DFT results

| compound | system | theory | remark | mean size of the quadrupole coupling C_Q of ¹⁷O (mean over 7 quenched samples) [MHz] | mean size of the quadrupole coupling C_Q of ¹⁷O (lowest of 7 quenched samples) [MHz] | mean size of the quadrupole coupling C_Q of ¹⁷O (highest of 7 quenched samples) [MHz] | scatter (1σ) of the mean size of the quadrupole coupling C_Q of ¹⁷O (over 7 quenched samples) [MHz] | mean size of the quadrupole coupling C_Q of ⁶⁷Zn (mean over 7 quenched samples) [MHz] | mean size of the quadrupole coupling C_Q of ⁶⁷Zn (lowest of 7 quenched samples) [MHz] |
|---|---|---|---|---|---|---|---|---|---|
| amorphous Ga-Zn-O with Ga:Zn = 1:5 | no defects introduced | HSE06 on r²SCAN geometries | such values missed their lab check; a learned potential made the glass | 3.12 | 2.96 | 3.20 | 0.09 | 22.8 | 21.7 |